Computed values

[rVV10] AuPSe4 (P-1), As incorporated on the P sublattice, 1-in-6 replacement: ΔE_sub = 0.51 eV
[AM05] SrGeSe3 (C2/m), neutral Sr vacancy, 30-atom cell, from the pure elements (remark: doubtful: it includes the strain energy of another functional's geometry): E_form = 5.26 eV
[TASK] hafnium palladium phosphide Hf2PdP2 (P63/mmc), (11-20) surface plane, 7.8 Å thick film: theoretical VBM–CBM gap = 0.00 eV
[DFT-PBEsol] Ag-Cu-In compound AgCu8In3 (Cm), neutral vacancy on the In sublattice (next to 3 Ag, 12 Cu and 1 In), 36-atom cell, μi = μi(pure element): E_form = 1.88 eV
[MS-PBEl] La-Rh-Pt-Sn compound La3RhPt2Sn3 (P-62m) (remark: doubtful: it includes the strain energy of another functional's geometry): enthalpy of formation = -1.11 eV per atom
[DFT-r2SCAN] Zr4AlC2Sb (P-6m2), neutral vacancy on the Sb sublattice, 32 atoms per supercell: electronic DOS in a window of about ±0.4 eV centered on the Fermi energy = 0.439 states/eV per atom
[DFT-r2SCAN] Ir-Co-Ga compound IrCo2Ga (F-43m), (110) surface plane, 6.2 Å thick film: ⟨dNN⟩ = 2.492 Å, slab thickness between the outermost nuclei = 4.467 Å, minimum nearest-neighbour distance = 2.453 Å
[DFT-HSE06] BaAg2SiSTe3 (P1), P incorporated on the S sublattice, 1-in-4 replacement (remark: doubtful: it includes the strain energy of another functional's geometry): ΔE_sub = 1.95 eV
[PET-MAD-S 1.6+D3(BJ) (machine-learned potential)] francium potassium hydride FrK2H3 (P-3m1), (11-20) surface plane, 6.2 Å thick film: E_surf = 0.32 J m-2
[optB88-vdW] Sc-Ru-Zn compound Sc4RuZn (P4/mmm), (110) surface plane, 9.1 Å thick film: theoretical VBM–CBM gap = 0.00 eV
[DFT-PBEsol] CaPtGeSi2 (I4mm): single-crystal elastic constant C33 = 175.8 GPa, single-crystal elastic constant C44 = 44.66 GPa, VRH Poisson's ratio = 0.331, polycrystalline P-wave velocity = 4.861 km/s, polycrystalline shear wave velocity = 2.442 km/s, Debye temperature ΘD from the average sound velocity = 310.5 K
[vdW-DF3-opt2] chalcopyrite CuGaSe2: theoretical E_LUMO − E_HOMO = 0.025 eV
[DFT-PBEsol] Li2TlAsSe4 (I-42m) (remark: doubtful): static k value = 16.0
[DFT-r2SCAN] Pt3In2 (P63/mmc), Y substituting for Pt, 1 in 24: electronic DOS in a window of about ±0.4 eV centered on the Fermi energy = 0.265 states/eV per atom
[DFT-r2SCAN] Ru-Ir compound RuIr3 (P4/mmm): electronic DOS in a window of about ±0.2 eV centered on the Fermi energy = 0.874 states/eV per atom, mean magnitude of the group velocity on the Fermi surface = 6.635 10⁵ m/s
[DFT-HSE06] Y2AsSb (P63/mmc) (remark: doubtful: it includes the strain energy of another functional's geometry): enthalpy of formation = -1.57 eV per atom